{"compound": "AuTlTe2", "space_group": "I-4m2", "system": "-1.5% biaxial strain in the (001) plane", "method": "r2SCAN meta-GGA", "DOS near E_F (about ±0.2 eV) [states/eV per atom]": 0.522, "mean carrier speed at the Fermi energy [10⁵ m/s]": 6.053, "strain energy per atom [meV/atom]": 1.357, "mean biaxial stress (tension positive) [GPa]": -0.544}
{"compound": "tin bismuth bromide (SnBiBr)", "space_group": "P3m1", "system": "under 1 GPa", "method": "GGA-PBEsol", "DOS near E_F (about ±0.2 eV) [states/eV per atom]": 0.419, "mean carrier speed at the Fermi energy [10⁵ m/s]": 8.241}
{"compound": "C54 TiSi2", "system": "[001] axis strained uniaxially by +2%", "method": "vdW-DF-C09", "DOS near E_F (about ±0.2 eV) [states/eV per atom]": 0.384}
{"compound": "ordered Ta0.5Nb0.5N", "space_group": "P-6m2", "method": "r2SCAN meta-GGA", "DOS near E_F (about ±0.2 eV) [states/eV per atom]": 0.168, "mean carrier speed at the Fermi energy [10⁵ m/s]": 4.617}
{"compound": "TiAg", "space_group": "P4/nmm", "method": "optB88-vdW", "DOS near E_F (about ±0.2 eV) [states/eV per atom]": 0.572, "mean carrier speed at the Fermi energy [10⁵ m/s]": 4.177}
{"compound": "δ′-NbN", "space_group": "P63/mmc", "method": "r2SCAN meta-GGA", "DOS near E_F (about ±0.2 eV) [states/eV per atom]": 0.183, "mean carrier speed at the Fermi energy [10⁵ m/s]": 4.374}
{"compound": "intermetallic AgCuAl2", "space_group": "P-6m2", "method": "rSCAN", "DOS near E_F (about ±0.2 eV) [states/eV per atom]": 0.224, "mean carrier speed at the Fermi energy [10⁵ m/s]": 9.179}
{"compound": "VSiC2", "space_group": "P63mc", "system": "at 5 GPa", "method": "rev-vdW-DF2", "DOS near E_F (about ±0.2 eV) [states/eV per atom]": 0.507}
{"compound": "intermetallic LiPtCdGa", "space_group": "F-43m", "method": "GGA-PBEsol", "DOS near E_F (about ±0.2 eV) [states/eV per atom]": 0.289, "mean carrier speed at the Fermi energy [10⁵ m/s]": 11.01, "isotropic shear modulus μ (Hill approximation) [GPa]": 26.21, "Hill-averaged Young's modulus [GPa]": 72.92, "C11 [GPa]": 122.8, "C12 [GPa]": 105.7}
{"compound": "fluorite-type CoSi2", "space_group": "Fm-3m", "system": "+6.75% shear strain between [110] and [001]", "method": "MS2", "DOS near E_F (about ±0.2 eV) [states/eV per atom]": 0.348, "mean carrier speed at the Fermi energy [10⁵ m/s]": 7.219}
{"compound": "HfMoCN", "space_group": "P3m1", "system": "-3.6% isotropic strain within the (0001) plane", "method": "GGA-PBEsol", "DOS near E_F (about ±0.2 eV) [states/eV per atom]": 0.566, "mean carrier speed at the Fermi energy [10⁵ m/s]": 3.574, "strain energy per atom [meV/atom]": 37.77, "mean biaxial stress (tension positive) [GPa]": -16.53}
{"compound": "hafnium molybdenum nitride (HfMoN2)", "space_group": "P-6m2", "system": "under +1.5% shear between [11-20] and [0001]", "method": "GGA-PBEsol", "DOS near E_F (about ±0.2 eV) [states/eV per atom]": 0.279, "mean carrier speed at the Fermi energy [10⁵ m/s]": 2.495, "strain energy per atom [meV/atom]": 1.478, "stress in shear [GPa]": 2.933}
{"compound": "intermetallic Ag3Cd", "space_group": "P63/mmc", "system": "[11-20] axis strained uniaxially by -1%", "method": "GGA-PBEsol", "DOS near E_F (about ±0.2 eV) [states/eV per atom]": 0.230, "strain energy per atom [meV/atom]": 0.593, "stress along the uniaxial loading direction (positive for tension) [GPa]": -0.922}
{"compound": "intermetallic PdSn4", "space_group": "Ccce", "system": "in the AuSn4 lattice", "method": "TPSS", "DOS near E_F (about ±0.2 eV) [states/eV per atom]": 0.407}
{"compound": "TiSTe", "system": "sheet, uniaxial ε = +1% along the shortest lattice translation", "method": "r2SCAN meta-GGA", "remark": "doubtful", "DOS near E_F (about ±0.2 eV) [states/eV per atom]": 0.264}
{"compound": "intermetallic MgLa6Al", "space_group": "P4/mmm", "system": "[001] axis strained uniaxially by +2%", "method": "GGA-PBEsol", "DOS near E_F (about ±0.2 eV) [states/eV per atom]": 1.307, "strain energy per atom [meV/atom]": 1.651, "stress along the uniaxial loading direction (positive for tension) [GPa]": 0.841}
{"compound": "PtNi3GeSi3", "space_group": "Pm", "method": "GGA-PBEsol", "DOS near E_F (about ±0.2 eV) [states/eV per atom]": 0.285}
{"compound": "nickel silicide (NiSi)", "space_group": "Pmmn", "system": "uniaxial strain ∥ [001]: -4.5%, transverse dimensions constant", "method": "GGA-PBEsol", "DOS near E_F (about ±0.2 eV) [states/eV per atom]": 0.254, "mean carrier speed at the Fermi energy [10⁵ m/s]": 6.024, "strain energy per atom [meV/atom]": 37.18, "stress along the uniaxial loading direction (positive for tension) [GPa]": -25.27}
{"compound": "Sb2AlP3", "space_group": "P-6m2", "system": "on the lattice of Sb2GaP3", "method": "DFT-LDA", "DOS near E_F (about ±0.2 eV) [states/eV per atom]": 0.321}
{"compound": "intermetallic BaAu2", "space_group": "P6/mmm", "method": "PBE+D3", "remark": "doubtful", "DOS near E_F (about ±0.2 eV) [states/eV per atom]": 0.306, "mean carrier speed at the Fermi energy [10⁵ m/s]": 7.046}
{"compound": "intermetallic Nb3V3Sn2", "space_group": "R32", "system": "-0.8% isotropic strain within the (0001) plane", "method": "GGA-PBE", "DOS near E_F (about ±0.2 eV) [states/eV per atom]": 1.388}
{"compound": "intermetallic MgHfSc2", "space_group": "Pmm2", "system": "under 8 GPa", "method": "DFT-LDA", "DOS near E_F (about ±0.2 eV) [states/eV per atom]": 1.257}
{"compound": "Li2ScTaIr4", "space_group": "R-3m", "method": "rSCAN", "DOS near E_F (about ±0.2 eV) [states/eV per atom]": 0.418}
{"compound": "intermetallic TiRu2Ag", "space_group": "Fm-3m", "method": "RPBE", "DOS near E_F (about ±0.2 eV) [states/eV per atom]": 1.030, "mean carrier speed at the Fermi energy [10⁵ m/s]": 3.099}
{"compound": "Ag2NiSn", "space_group": "F-43m", "system": "on the lattice of Cu2NiSn", "method": "GGA-PBEsol", "DOS near E_F (about ±0.2 eV) [states/eV per atom]": 0.320, "mean carrier speed at the Fermi energy [10⁵ m/s]": 10.08, "largest local spin magnetic moment μ_spin [Bohr magnetons]": 0.000}
{"compound": "tantalum titanium silicide (TaTiSi2)", "space_group": "R-3m", "method": "GGA-PBE", "DOS near E_F (about ±0.2 eV) [states/eV per atom]": 0.606, "mean carrier speed at the Fermi energy [10⁵ m/s]": 4.121}
{"compound": "fcc Ta", "method": "DFT-LDA", "DOS near E_F (about ±0.2 eV) [states/eV per atom]": 1.255, "mean carrier speed at the Fermi energy [10⁵ m/s]": 5.527}
{"compound": "zinc-blende MnN", "system": "-2% isotropic strain within the (110) plane", "method": "GGA-PBEsol", "remark": "doubtful", "DOS near E_F (about ±0.2 eV) [states/eV per atom]": 0.592}
{"compound": "titanium cadmium silicide (Ti2CdSi)", "space_group": "Pmmm", "method": "GGA-PBE", "DOS near E_F (about ±0.2 eV) [states/eV per atom]": 0.902, "mean carrier speed at the Fermi energy [10⁵ m/s]": 2.430}
{"compound": "AuSbCl2I2", "space_group": "P3m1", "method": "r2SCAN+rVV10", "DOS near E_F (about ±0.2 eV) [states/eV per atom]": 0.614}
{"compound": "chromium molybdenum nitride (Cr3MoN2)", "space_group": "Imm2", "method": "r2SCAN meta-GGA", "DOS near E_F (about ±0.2 eV) [states/eV per atom]": 0.697}
{"compound": "SrPbNbTiO6", "space_group": "I-4", "method": "DFT-LDA", "DOS near E_F (about ±0.2 eV) [states/eV per atom]": 0.223}